First-principles data

When ZrBiSe in Immm, No. 71 (lattice fixed to that of ZrSbSe) is calculated with LDA, the electronic density of states near the Fermi level (within about 0.2 eV) is 0.180 states/eV per atom.
When CdNiC2O6 in R-3, No. 148 (biaxially strained by +2% in the (0001) plane, cell otherwise fixed) is calculated with HSE06, the mean nearest-neighbour (NN) spacing is 1.474 Å, the shortest bond length from C to its first coordination sphere is 1.284 Å and the maximum first-shell bond length around carbon is 1.284 Å.
We ran optB86b-vdW on NbRuMo4 in P3m1 and found that its atomic volume is 15.6 Å³ per atom.
We ran PET-OMat-S (machine-learned potential) on V2Pb in I4/mmm, No. 139 (lattice fixed to that of Ta2Pb) and found that its lowest zone-center optical phonon frequency (negative if imaginary) is 94.43 cm⁻¹.